We ran PBEsol ΔSCF on r²SCAN+rVV10 geometries on a surface Ti atom (bonded to 8 Si, and to O and C of the adsorbate; level with the adsorbate-free surface's top heavy atom) beside intact adsorbed Mo(CO)6 on TiSi₂(001) (Strukturbericht C54, clean surface) (coverage 0.64 per nm²) (remark: its lab check passed, but had no case like this; the thin slab distorts; the surface is metastable, as it has a lower form; at best metastable, as a reacted form is lower) and found that its Ti 2p3/2 CLS relative to the substrate component is 0.52 eV. When a surface Ti atom (bonded to 4 O, and to 2 O of the adsorbate; 1.4 Å below the adsorbate-free surface's top heavy atom) beside the adsorbed product of the step OH* + H2O2 → OOH* + H2O on hydroxylated (001) surface of anatase TiO₂ with 4.7 terminal OH groups per nm² (coverage 0.78 per nm²) is calculated with r²SCAN ΔSCF on r²SCAN+rVV10 geometries (remark: the real surface's full reconstruction is left out; the product may have lower forms; less sure for a transition metal in a compound), the Ti 2p3/2 CLS relative to the substrate component is -0.34 eV, the Ti 2p3/2 BE shift from the substrate line (initial-state part only) is -0.59 eV and the relaxation contribution to the Ti 2p3/2 chemical shift with respect to the substrate peak is 0.25 eV. We ran r²SCAN ΔSCF on r²SCAN+rVV10 geometries on a surface Ti atom (bonded to 5 N, and to Cl of the adsorbate; 0.1 Å above the adsorbate-free surface's top heavy atom) beside the adsorbed product of the step BCl3 → BCl2* + Cl* on bare TiN(100) (coverage 0.86 per nm²) (remark: its lab check passed, but had no case like this; the product may have lower forms) and found that its Ti 2p3/2 CLS relative to the substrate component is 0.54 eV, its Ti 2p3/2 BE shift from the substrate line (initial-state part only) is 0.61 eV and its relaxation contribution to the Ti 2p3/2 chemical shift with respect to the substrate peak is -0.07 eV.